First-principles data

a-InGaO (In:Ga = 1:1), Ga atom (bonded to 5 O; 3.58 Å from the defect) at an O vacancy (charge +2; the missing O was bonded to 1 In and 3 Ga; nearest metals Ga at 2.2 Å, Ga at 2.3 Å, Ga at 2.3 Å, In at 2.7 Å and Ga at 3.0 Å)
functional: r2SCAN meta-GGA
remark: not checked against measurements; a learned potential made the glass; without the cell's charged background, about 0.2 eV higher per unit of positive charge; with the core hole its sign may differ
ΔE_B(Ga 1s, initial state) with respect to the pristine-film Ga average: 0.19 eV
Ga 1s binding energy shift without final-state effects, relative to the same atom in the absence of the defect: 0.30 eV

a-GaZnO (Ga:Zn = 5:1), Ga atom (bonded to 4 O; to 5 O without the defect; 3.63 Å from the defect) at an O vacancy holding one H (charge +1; as H on metal; the missing O was bonded to 3 Ga and 1 Zn; nearest metals Ga at 1.7 Å, Ga at 2.1 Å, Ga at 2.3 Å, Zn at 2.8 Å and Ga at 3.5 Å)
functional: r2SCAN meta-GGA
remark: not checked against measurements; a learned potential made the glass; without the cell's charged background, about 0.2 eV higher per unit of positive charge; with the core hole its sign may differ
ΔE_B(Ga 1s, initial state) with respect to the pristine-film Ga average: 0.24 eV
Ga 1s binding energy shift without final-state effects, relative to the same atom in the absence of the defect: 0.12 eV

a-InGaO (In:Ga = 1:5), Ga atom (bonded to 5 O; to 4 O without the defect; 3.73 Å from the defect) at interstitial H (charge +1; as a hydroxyl; nearest metals Ga at 2.3 Å, Ga at 2.6 Å, Ga at 2.8 Å, Ga at 2.8 Å and Ga at 2.8 Å)
functional: r2SCAN meta-GGA
remark: not checked against measurements; a learned potential made the glass; without the cell's charged background, about 0.2 eV higher per unit of positive charge; with the core hole its sign may differ
ΔE_B(Ga 1s, initial state) with respect to the pristine-film Ga average: 0.39 eV
Ga 1s binding energy shift without final-state effects, relative to the same atom in the absence of the defect: -0.13 eV

amorphous In-Ga oxide (In:Ga = 2:1), Ga atom (bonded to 4 O; to 5 O without the defect; 2.92 Å from the defect) at interstitial H (charge +1; as a hydroxyl; nearest metals In at 2.5 Å, In at 2.6 Å, In at 2.8 Å, Ga at 2.9 Å and In at 3.0 Å)
functional: r2SCAN meta-GGA
remark: not checked against measurements; a learned potential made the glass; includes a lasting rearrangement of the glass; without the cell's charged background, about 0.2 eV higher per unit of positive charge; with the core hole its sign may differ
ΔE_B(Ga 1s, initial state) with respect to the pristine-film Ga average: 0.12 eV
Ga 1s binding energy shift without final-state effects, relative to the same atom in the absence of the defect: 0.03 eV

amorphous phase of In-Ga-Zn-O with 2:3:1 cation stoichiometry, Ga atom (bonded to 5 O; 3.88 Å from the defect) at interstitial H (charge -1; as H on metal; nearest metals Ga at 1.7 Å, Zn at 1.7 Å, Ga at 2.5 Å, In at 3.5 Å and In at 3.6 Å)
functional: r2SCAN meta-GGA
remark: not checked against measurements; a learned potential made the glass; usually not the lowest form at this charge; includes a lasting rearrangement of the glass; without the cell's charged background, about 0.2 eV higher per unit of positive charge; with the core hole its sign may differ
ΔE_B(Ga 1s, initial state) with respect to the pristine-film Ga average: 0.12 eV
Ga 1s binding energy shift without final-state effects, relative to the same atom in the absence of the defect: 0.29 eV

amorphous phase of In-Ga-Zn-O with 1:4:1 cation stoichiometry, Ga atom (bonded to 4 O; 2.35 Å from the defect) at interstitial H (charge -1; as a hydroxyl; nearest metals Ga at 2.3 Å, Ga at 2.4 Å, Ga at 2.6 Å, Ga at 2.7 Å and Ga at 2.8 Å)
functional: r2SCAN meta-GGA
remark: not checked against measurements; a learned potential made the glass; metals trap two of the electrons, and in HSE06 such forms are almost never as stable as charge +1; includes a lasting rearrangement of the glass; without the cell's charged background, about 0.2 eV higher per unit of positive charge; with the core hole its sign may differ
ΔE_B(Ga 1s, initial state) with respect to the pristine-film Ga average: 0.48 eV
Ga 1s binding energy shift without final-state effects, relative to the same atom in the absence of the defect: 0.08 eV

amorphous Ga-Zn oxide (Ga:Zn = 1:1), Ga atom (bonded to 4 O; 3.85 Å from the defect) (the higher in shift of 2 such) at an O vacancy (charge +2; the missing O was bonded to 1 Ga and 3 Zn; nearest metals Ga at 2.1 Å, Zn at 2.7 Å, Zn at 2.8 Å, Zn at 2.9 Å and Ga at 3.2 Å)
functional: r2SCAN meta-GGA
remark: not checked against measurements; a learned potential made the glass; includes a lasting rearrangement of the glass; without the cell's charged background, about 0.2 eV higher per unit of positive charge; with the core hole its sign may differ
ΔE_B(Ga 1s, initial state) with respect to the pristine-film Ga average: 0.25 eV
Ga 1s binding energy shift without final-state effects, relative to the same atom in the absence of the defect: 0.25 eV